When TiI₄* → TiI₃* + I* on N/Ti-terminated TiN(100) is calculated with r²SCAN+rVV10//rev-vdW-DF2 (remark: the same calculation in rev-vdW-DF2 missed its lab check; an adsorbed state has a lower form, perhaps behind a barrier; DFT didn't follow the whole path), the activation barrier relative to the adsorbed reactant is 0.03 eV.

When O vacancy near the amorphous HfO₂/amorphous InGaZn₄O₇ interface (0.9 Å into the amorphous InGaZn4O7 from interface 2, total charge +2, reaction: H in the O vacancy + H on a nearby anion → the vacancy + H2) is calculated with HISS (remark: one path at one site in one model; the H2 is bound to the site; an end point may not be fully relaxed; more than one step, with one saddle converged; the path dips below its start; no saddle lies above both ends; not checked against measurements), the activation energy of the forward reaction is 2.26 eV.

We ran LAK on r²SCAN geometries on a Ga atom (neighbours O at 1.81, 1.86, 1.87 and 1.89 Å; nearest metal Ga at 2.93 Å; 4.45 Å from the defect) at an O vacancy (charge +1; the missing O was bonded to 3 Ga; nearest metals Ga at 1.7 Å, Ga at 1.7 Å, Ga at 2.5 Å, Ga at 3.1 Å and Ga at 3.1 Å) in am-Ga₂O₃ (remark: not checked against measurements; a learned potential made the glass; the isotropic part lacks core polarization; this form is never the stable one in HSE06) and found that its Fermi contact term of the ⁶⁹Ga nucleus is 46.9 MHz, its ⁶⁹Ga principal hyperfine coupling (smallest in magnitude) is 45.5 MHz, its intermediate-magnitude principal value of the ⁶⁹Ga hyperfine tensor is 45.6 MHz and its ⁶⁹Ga hyperfine coupling A_zz (largest-magnitude principal value) is 49.6 MHz.

When a Zn atom (bonded to 4 O; 3.85 Å from the defect) at interstitial H (charge -1; as H on metal; nearest metals Zn at 1.6 Å, Zn at 1.7 Å, Ga at 2.3 Å, Zn at 2.9 Å and Zn at 3.0 Å) in In-Ga-Zn oxide (amorphous, 1:3:6 metal atomic ratio) is calculated with HSE06 on r²SCAN geometries (remark: such values missed their lab check; a learned potential made the glass; usually not the lowest form at this charge), the C_Q(⁶⁷Zn) is 32.3 MHz.

We ran DFT-r2SCAN on interstitial H in non-crystalline InGaZnO₄ (H bound to a pair of Zn atoms at distances of 1.59 and 1.74 Å, q = -1, no O closer to H than the one at 2.42 Å) (remark: a learned potential made the glass; this method's wavenumbers just missed their lab check) and found that its frequency of the highest harmonic H mode is 1777 1/cm and its net atomic charge of H from Bader analysis is -0.44 e.

We ran r²SCAN+rVV10 on a 5-layer stack of WS2 in AbA BcB CaC AbA BaB stacking (stacking listed bottom to top, anions in uppercase) (remark: not checked against measurements) and found that its atom-averaged electrostatic potential of layer 2 minus that of layer 1 (counting from the bottom) is -46.6 mV, its number of electrons transferred per unit area from layer 1 to layer 2 above it is 1.65 ×10¹² cm⁻², its atom-averaged electrostatic potential of layer 3 minus that of layer 2 (counting from the bottom) is -55.0 mV, its number of electrons transferred per unit area from layer 2 to layer 3 above it is 1.70 ×10¹² cm⁻², its atom-averaged electrostatic potential of layer 4 minus that of layer 3 (counting from the bottom) is -55.8 mV and its number of electrons transferred per unit area from layer 3 to layer 4 above it is 1.70 ×10¹² cm⁻².

We ran PBEsol + Boltzmann transport with electron-phonon scattering on D022-TiGa₃ (remark: the same calculation in r2SCAN missed its lab check) and found that its a-axis phonon-limited resistivity at 295 K is 11.1 μΩ-cm, its phonon-limited electrical resistivity along c at 295 K is 12.4 μΩ-cm, its phonon-limited electrical resistivity at 295 K from the direction-averaged conductivity is 11.5 μΩ-cm and its electron mean free path λ at 295 K, from the ρλ product and the phonon-limited resistivity is 12.4 nm.

When the gas-phase abstraction Ir(EtCp)(chd) + H → Ir(cyclo[C(CH2CH2)CHCHCHCH])(chd) + H2 (chd: 1,3-cyclohexadiene) is calculated with transition-state theory with Eckart tunneling on PBE0-D3(BJ)//ωB97X-D3(BJ) (remark: not checked against measurements), the decadic logarithm of the reaction rate constant in cm³ per molecule per second at 100 °C in the high-pressure limit is -14.5, the decadic logarithm of the reaction rate constant in cm³ per molecule per second at 200 °C in the high-pressure limit is -13.8, the decadic logarithm of the reaction rate constant in cm³ per molecule per second at 300 °C in the high-pressure limit is -13.3 and the decadic logarithm of the reaction rate constant in cm³ per molecule per second at 400 °C in the high-pressure limit is -12.9.